Relaxed structures from a DFT study of Al(CH2CHCH2)(CH3) adsorbed on Al-terminated Ni2Al3(10-11)

They can include metastable forms and reference structures, such as a clean host or a free molecule. Learned potentials proposed many of the starting structures, and made any amorphous part.

A slab (Al61C4H8Ni30), relaxed in rev-vdW-DF2 with the first 50 atoms held:
103
Lattice="11.7163 0 0 -5.5533 10.3166 0 0 0 25" pbc="T T F"
Al 5.361 1.13 6
Al 1.908 3.193 6
Al -1.546 5.256 6
Al 6.716 7.32 6
Al 3.262 9.383 6
Al 2.685 0.572 6.107
Al 8.154 1.882 6.054
Al -0.769 2.635 6.107
Al 4.7 3.946 6.054
Al 7.493 4.698 6.107
Al 1.246 6.009 6.054
Al 4.039 6.762 6.107
Al -2.208 8.072 6.054
Al 0.585 8.825 6.107
Al 6.055 10.136 6.054
Ni 9.837 0.777 7.418
Ni 6.383 2.841 7.418
Ni 2.929 4.904 7.418
Ni -0.524 6.967 7.418
Ni -3.978 9.031 7.418
Ni 7.162 0.221 7.528
Ni 3.708 2.284 7.528
Ni 0.254 4.348 7.528
Ni -3.2 6.411 7.528
Ni 5.063 8.474 7.528
Al 2.598 0.427 8.839
Al -0.856 2.49 8.839
Al 7.407 4.553 8.839
Al 3.953 6.617 8.839
Al 0.499 8.68 8.839
Al 5.391 1.179 8.892
Al 8.184 1.932 8.946
Al 1.937 3.243 8.892
Al 4.73 3.995 8.946
Al -1.517 5.306 8.892
Al 1.276 6.059 8.946
Al 6.746 7.369 8.892
Al -2.178 8.122 8.946
Al 3.292 9.433 8.892
Al 6.085 10.185 8.946
Ni 7.074 0.074 10.257
Ni 3.62 2.138 10.257
Ni 0.166 4.201 10.257
Ni -3.287 6.264 10.257
Ni 4.975 8.328 10.257
Ni 0.945 1.582 10.366
Ni 9.207 3.645 10.366
Ni 5.753 5.708 10.366
Ni 2.299 7.771 10.366
Ni -1.155 9.835 10.366
Al 8.117 1.805 11.645
Al 4.663 3.847 11.643
Al 1.191 5.929 11.636
Al -2.266 8.003 11.631
Al 2.626 0.468 11.742
Al 1.973 3.292 11.747
Al 7.432 4.553 11.717
Al 3.981 6.665 11.707
Al 6.783 7.406 11.743
Al 0.497 8.692 11.691
Al 3.304 9.491 11.745
Al 5.986 10.036 11.694
Al 5.42 1.199 11.831
Al -0.833 2.548 11.776
Al -1.506 5.362 11.759
Ni 0.849 1.415 13.121
Ni 9.898 0.842 13.245
Ni 2.985 5.019 13.173
Ni 5.661 5.535 13.159
Ni 2.191 7.596 13.18
Ni -3.959 9.095 13.23
Ni -1.289 9.64 13.216
Ni 6.425 2.923 13.28
Ni 9.115 3.424 13.285
Ni -0.465 7.056 13.251
Al 7.95 1.522 14.391
Al 1.895 3.208 14.419
Al 4.551 3.783 14.428
Al -1.461 5.179 14.44
Al 1.123 5.759 14.426
Al 6.622 7.352 14.431
Al -2.421 7.72 14.366
Al 0.662 8.949 14.414
Al 3.363 9.32 14.415
Al 7.563 4.811 14.451
Al 4.042 6.76 14.493
Al 2.558 0.463 14.602
Al 5.254 1.127 14.592
Al -0.756 2.511 14.728
Al 5.991 10.013 14.66
Al 3.436 2.111 16.365
C 0.344 0.443 16.501
C -0.353 1.815 16.612
C 1.878 0.453 16.681
H -3.299 9.742 16.848
H 10.386 1.691 17.112
H 0.221 2.542 17.216
H 6.1 10.061 17.258
H 2.121 0.966 17.639
H 4.735 3.525 18.085
C 3.937 2.771 18.159
H 3.076 3.24 18.662
H 4.305 1.953 18.798

A slab (Al61C4H8Ni30), relaxed in rev-vdW-DF2 with the first 50 atoms held:
103
Lattice="11.7163 0 0 -5.5533 10.3166 0 0 0 25" pbc="T T F"
Al 5.361 1.13 6
Al 1.908 3.193 6
Al -1.546 5.256 6
Al 6.716 7.32 6
Al 3.262 9.383 6
Al 2.685 0.572 6.107
Al 8.154 1.882 6.054
Al -0.769 2.635 6.107
Al 4.7 3.946 6.054
Al 7.493 4.698 6.107
Al 1.246 6.009 6.054
Al 4.039 6.762 6.107
Al -2.208 8.072 6.054
Al 0.585 8.825 6.107
Al 6.055 10.136 6.054
Ni 9.837 0.777 7.418
Ni 6.383 2.841 7.418
Ni 2.929 4.904 7.418
Ni -0.524 6.967 7.418
Ni -3.978 9.031 7.418
Ni 7.162 0.221 7.528
Ni 3.708 2.284 7.528
Ni 0.254 4.348 7.528
Ni -3.2 6.411 7.528
Ni 5.063 8.474 7.528
Al 2.598 0.427 8.839
Al -0.856 2.49 8.839
Al 7.407 4.553 8.839
Al 3.953 6.617 8.839
Al 0.499 8.68 8.839
Al 5.391 1.179 8.892
Al 8.184 1.932 8.946
Al 1.937 3.243 8.892
Al 4.73 3.995 8.946
Al -1.517 5.306 8.892
Al 1.276 6.059 8.946
Al 6.746 7.369 8.892
Al -2.178 8.122 8.946
Al 3.292 9.433 8.892
Al 6.085 10.185 8.946
Ni 7.074 0.074 10.257
Ni 3.62 2.138 10.257
Ni 0.166 4.201 10.257
Ni -3.287 6.264 10.257
Ni 4.975 8.328 10.257
Ni 0.945 1.582 10.366
Ni 9.207 3.645 10.366
Ni 5.753 5.708 10.366
Ni 2.299 7.771 10.366
Ni -1.155 9.835 10.366
Al 8.088 1.809 11.625
Al 1.211 5.93 11.65
Al 6.009 10.049 11.638
Al 2.622 0.462 11.728
Al -0.84 2.506 11.68
Al 1.954 3.302 11.742
Al 4.635 3.843 11.706
Al 7.436 4.592 11.735
Al -2.268 7.974 11.7
Al 0.512 8.69 11.707
Al 5.424 1.211 11.758
Al -1.48 5.351 11.76
Al 3.972 6.667 11.756
Al 6.773 7.409 11.779
Al 3.306 9.492 11.751
Ni 9.114 3.449 13.138
Ni 5.673 5.559 13.126
Ni 9.886 0.896 13.223
Ni 0.84 1.407 13.171
Ni 2.188 7.591 13.235
Ni -3.933 9.104 13.247
Ni -1.264 9.664 13.196
Ni 6.387 2.926 13.265
Ni 3.012 4.969 13.252
Ni -0.474 7.062 13.268
Al 5.21 1.218 14.438
Al 7.943 1.581 14.375
Al -0.688 2.744 14.417
Al 2.045 3.124 14.402
Al -1.589 5.258 14.446
Al 1.088 5.694 14.404
Al 3.304 9.367 14.433
Al 5.893 9.886 14.396
Al 2.646 0.546 14.528
Al 7.508 4.615 14.511
Al 6.676 7.3 14.547
Al 0.642 8.962 14.451
Al 4.01 6.731 14.611
Al -2.309 7.935 14.587
Al 4.714 3.958 14.772
Al 8.259 6.301 16.392
C 4.773 6.344 16.492
C 4.781 4.808 16.628
C 6.149 7.01 16.705
H 6.036 8.095 16.886
H 3.858 4.479 17.137
H 5.628 4.443 17.239
H 4.073 6.796 17.221
H 6.561 6.622 17.666
H -1.566 5.842 18.08
C -2.637 6.078 18.177
H 8.602 5.257 18.734
H -2.728 6.997 18.778

A slab (Al61C4H8Ni30), relaxed in rev-vdW-DF2 with the first 50 atoms held:
103
Lattice="11.7163 0 0 -5.5533 10.3166 0 0 0 25" pbc="T T F"
Al 5.361 1.13 6
Al 1.908 3.193 6
Al -1.546 5.256 6
Al 6.716 7.32 6
Al 3.262 9.383 6
Al 2.685 0.572 6.107
Al 8.154 1.882 6.054
Al -0.769 2.635 6.107
Al 4.7 3.946 6.054
Al 7.493 4.698 6.107
Al 1.246 6.009 6.054
Al 4.039 6.762 6.107
Al -2.208 8.072 6.054
Al 0.585 8.825 6.107
Al 6.055 10.136 6.054
Ni 9.837 0.777 7.418
Ni 6.383 2.841 7.418
Ni 2.929 4.904 7.418
Ni -0.524 6.967 7.418
Ni -3.978 9.031 7.418
Ni 7.162 0.221 7.528
Ni 3.708 2.284 7.528
Ni 0.254 4.348 7.528
Ni -3.2 6.411 7.528
Ni 5.063 8.474 7.528
Al 2.598 0.427 8.839
Al -0.856 2.49 8.839
Al 7.407 4.553 8.839
Al 3.953 6.617 8.839
Al 0.499 8.68 8.839
Al 5.391 1.179 8.892
Al 8.184 1.932 8.946
Al 1.937 3.243 8.892
Al 4.73 3.995 8.946
Al -1.517 5.306 8.892
Al 1.276 6.059 8.946
Al 6.746 7.369 8.892
Al -2.178 8.122 8.946
Al 3.292 9.433 8.892
Al 6.085 10.185 8.946
Ni 7.074 0.074 10.257
Ni 3.62 2.138 10.257
Ni 0.166 4.201 10.257
Ni -3.287 6.264 10.257
Ni 4.975 8.328 10.257
Ni 0.945 1.582 10.366
Ni 9.207 3.645 10.366
Ni 5.753 5.708 10.366
Ni 2.299 7.771 10.366
Ni -1.155 9.835 10.366
Al 4.64 3.852 11.621
Al 1.202 5.938 11.649
Al 2.603 0.44 11.719
Al 5.411 1.22 11.746
Al 8.099 1.78 11.668
Al -0.845 2.503 11.701
Al 7.431 4.582 11.692
Al -1.485 5.347 11.75
Al 3.967 6.643 11.71
Al 6.767 7.437 11.722
Al -2.264 7.986 11.653
Al 5.987 10.057 11.69
Al 1.954 3.288 11.771
Al 0.546 8.738 11.781
Al 3.327 9.482 11.769
Ni 5.649 5.512 13.115
Ni 9.872 0.871 13.249
Ni 0.849 1.418 13.203
Ni 6.435 2.916 13.172
Ni 9.101 3.487 13.151
Ni 2.234 7.602 13.246
Ni -1.256 9.655 13.156
Ni 2.987 4.984 13.277
Ni -0.5 7.035 13.252
Ni -3.983 9.112 13.306
Al 5.398 1.099 14.437
Al 4.586 3.675 14.403
Al -1.628 5.27 14.445
Al 1.077 5.739 14.431
Al 6.786 7.206 14.374
Al 2.742 0.605 14.484
Al 8.057 1.789 14.539
Al -0.749 2.709 14.461
Al 1.924 3.165 14.474
Al 7.472 4.666 14.483
Al 4.124 6.776 14.466
Al -2.337 7.903 14.474
Al 3.17 9.452 14.521
Al 0.502 8.721 14.638
Al 5.931 10.038 14.592
C 5.238 7.588 16.077
H 6.274 7.239 16.346
C 5.153 9.107 16.286
Al 7.113 0.04 16.384
C 3.705 9.509 16.636
H 4.676 7.03 16.864
H 9.318 0.173 17.144
H 5.811 9.407 17.127
H 3.288 8.777 17.356
C 6.725 0.412 18.283
H 5.69 0.77 18.387
H 7.394 1.185 18.692
H 1.28 9.821 18.896
